Simulation summary

formula, symmetry, case, method, result
Br4 Fe1 Na2, "Cmmm, No. 65", "Cl dopant on a Br site (ClBr) (4-fold site), 1 in 16", HSE, calculated widest gap near the Fermi level 3.911 eV; calculated gap between filled and empty levels 3.911 eV; net spin moment of the cell 16 μB; largest spin moment on one atom 3.712 μB
Fe1 Pt4, "I4/m, No. 87", "(110) facet, 13.0 Å film", r²SCAN, density of states within about 0.2 eV of the Fermi level 0.917 states/eV per atom; spin polarisation near the Fermi level -29.92 %; largest spin moment on one atom 3.511 μB
Ba1 Ca1 Mg1, "I4mm, No. 107", "Cu dopant on a Mg site (CuMg), 1 in 9", N12-SX, density of states within about 0.4 eV of the Fermi level 0.875 states/eV per atom
Hf1 S1 Se1, "C2/c, No. 15", "2D form, 2 layers", DFT-LDA, ionization energy 6.05 eV